Simulation summary

When tetragonal ordered Mg0.5Zn0.5Al (I4/mmm, no. 139) is calculated with r²SCAN, the CIELAB lightness is 94, the a* is -1, the CIE b* is -2 and the C* value in CIELAB color space is 2. When Fe3AuN (Pm-3m) is calculated with r²SCAN, the CIELAB lightness is 75, the a* is 2, the CIE b* is 2 and the C* value in CIELAB color space is 3. When Y4CON2 (I4/mmm) is calculated with r²SCAN, the CIELAB lightness is 58, the a* is 0.00, the CIE b* is 0.00 and the C* value in CIELAB color space is 1. When TiNi9Sn2 (P4/mmm) is calculated with r²SCAN, the CIELAB lightness is 83, the a* is 0.00, the CIE b* is 6 and the C* value in CIELAB color space is 6. When TiRhSi (P-62m) is calculated with r²SCAN, the CIELAB lightness is 76, the a* is 5, the CIE b* is -1 and the C* value in CIELAB color space is 5. We ran r²SCAN on ScPtGaGe (Amm2) and found that its CIELAB lightness is 78, its a* is 2, its CIE b* is 2 and its C* value in CIELAB color space is 2. When hexagonal Ir1 Y1 Zr1 (P-62m, no. 189) is calculated with r²SCAN, the CIELAB lightness is 71, the a* is 5, the CIE b* is -1 and the C* value in CIELAB color space is 5. We ran r²SCAN on monoclinic Ga1 Mg4 Pd1 (C2/c, no. 15) and found that its CIELAB lightness is 88, its a* is 1, its CIE b* is 0.00 and its C* value in CIELAB color space is 1.